Crystal; System; Method; Remark; Result
interstitial H solute at the [1-10] Σ11 (113) symmetric tilt grain boundary in C1 CoSi2; one segregated atom for every 0.94 nm² of boundary; r²SCAN; "not checked against measurements; the host has moments that may be an artifact; the fracture surfaces are metastable"; "ΔW_sep per solute atom (Rice-Wang), solute at the most stable site of either fracture surface, negative for embrittlement -0.90 eV; segregation-induced change in ideal work of fracture per unit area, solute at its most stable site on either fracture surface -0.15 J/m²; surface segregation energy from an interstitial site in bulk CoSi2, solute at its most stable site on either fracture surface (negative if bound) -1.41 eV"
O dopant in an interstitial position at the Σ5 [001](310) symmetric tilt grain boundary in RuAl of CsCl type; one segregated atom for every 0.84 nm² of boundary; r²SCAN; not checked against measurements; "ΔW_sep per solute atom (Rice-Wang), solute at the most stable site of either fracture surface, negative for embrittlement -0.79 eV; segregation-induced change in ideal work of fracture per unit area, solute at its most stable site on either fracture surface -0.15 J/m²; surface segregation energy from an interstitial site in bulk RuAl, solute at its most stable site on either fracture surface (negative if bound) -2.50 eV"
Al at the Σ5 (001) twist grain boundary in bcc Mo; one segregated atom for every 0.99 nm² of boundary; RPBE; only its sign in r2SCAN was checked against measurements; solute-induced change in the work of separation per solute atom in the Rice-Wang model, solute staying where cleavage leaves it (negative = embrittling) -0.71 eV
Cl substituting for Al at the (211) twin boundary in θ-CuAl2; one segregated atom for every 0.74 nm² of boundary; r²SCAN; not checked against measurements; "solute-induced change in the work of separation per solute atom in the Rice-Wang model, solute staying where cleavage leaves it (negative = embrittling) -1.86 eV; ΔW_sep (solute at its as-cleaved surface site) -0.40 J/m²; as-cleaved fracture-surface segregation energy relative to substitutional solute in bulk CuAl2 (negative = attractive) -2.55 eV"